Simulation summary

HSE06 run on Ta4Pd (space group Fmmm), (010) surface, 9.0 Å film finished: workfunction = 4.69 eV
r²SCAN run on Mg3Ir2PtIn3 (space group P-62m), neutral N interstitial, 27-atom cell finished: density of states N(E) averaged over approximately E_F ± 0.4 eV = 0.396 states/eV per atom
HSE06 run on barium zinc titanium selenide (BaZnTiSe4) (space group P4/nbm), (100) facet, 8.1 Å slab finished: specific surface energy = 0.17 J/m^2
r2SCAN+D3(BJ)-ATM run on Ag2 S3 Se1 Sn1 Sr1 (space group P1), In(Sn) center, 1/4 substitution (remark: doubtful: it includes the strain energy of another functional's geometry) finished: substitutional energy = -0.45 eV
MGGAC run on vanadium palladium carbide (V2Pd2C) (space group R-3m) finished: density of states N(E) averaged over approximately E_F ± 0.4 eV = 0.854 states/eV per atom
PBEsol run on titanium indium bismuth nitride (Ti4InBiN2) (space group P-6m2) finished: V/N = 14.7 Å^3/atom
PET-MAD-S 1.6 (machine-learned potential) run on (11-20)-oriented ordered CaCuP0.5As0.5 surface (space group P-6m2), 6.1 Å slab finished: specific surface energy = 1.22 J/m^2
PBEsol run on intermetallic RhAu2Zn3 (space group P4/mmm) finished: density of states N(E) averaged over approximately E_F ± 0.4 eV = 0.272 states/eV per atom
r²SCAN run on (11-20)-oriented palladium monotelluride surface (space group R3m), 5.5 Å slab finished: nearest-neighbor distance averaged over all atoms = 2.683 Å, film thickness measured between the outermost atomic centers = 3.889 Å, shortest interatomic distance = 2.679 Å
vdW-DF2 run on intermetallic Mg5PdAg4, (101) slab, ~13 Å thick ({510} of the parent cubic lattice), outermost Ag replaced by Au finished: density of states N(E) averaged over approximately E_F ± 0.2 eV = 0.327 states/eV per atom
r2SCAN+SOC run on (101)-oriented intermetallic Zr4ZnGa surface (space group P4/mcc), 4.1 Å slab finished: density of states N(E) averaged over approximately E_F ± 0.2 eV = 1.238 states/eV per atom
r²SCAN run on intermetallic NbRuCoAg (space group Pmmm) finished: length of lattice vector a = 3.620 Å, lattice parameter b = 3.878 Å, c-axis length = 4.151 Å